Computed values

| Formula | Space group | Case | Functional | Result |
|---|---|---|---|---|
| Co2ZrP2 | P-3m1 | (11-20) face, slab thickness = 5.4 Å | r2SCAN | surface energy 2.02 J/m2 |
| Zr2Mg3 | R-3m | (10-11) face, slab thickness = 11.0 Å | PBEsol | electron work function 3.73 eV |
| Zr5V2C2N5 | P1 | - | LDA | electronic DOS in a window of about ±0.4 eV centered on the Fermi energy 0.391 states/eV per atom |
| Zr3PdAu2Zn3 | P-62m | - | LDA | electronic DOS in a window of about ±0.4 eV centered on the Fermi energy 0.695 states/eV per atom |